MgScInC (P-6m2) was studied in DFT-PBEsol, where its volume equals 18.4 Å³/atom.

CrGeTe2 (Pnnm) (biaxially strained by +1.6% in the (001) plane, cell otherwise fixed) was studied in PET-OMat-S (machine-learned potential), where its energy relative to the unstrained cell equals 4.124 meV/atom and its mean in-plane stress, positive in tension equals 1.554 GPa.

Within AM05, MgCd4O5 (Cm) (at 2.5 GPa) is found to have a volume of 15.2 Å³/atom.

Within PET-OMat-S (machine-learned potential), CdHgSTe (R3m) is found to have a shear modulus (Hill average) of 10.29 GPa, a Young's modulus (Hill average) of 28.30 GPa, an elastic constant C11 of 56.83 GPa, an elastic constant C12 of 27.49 GPa, an elastic constant C13 of 25.76 GPa and an elastic constant C33 of 70.13 GPa.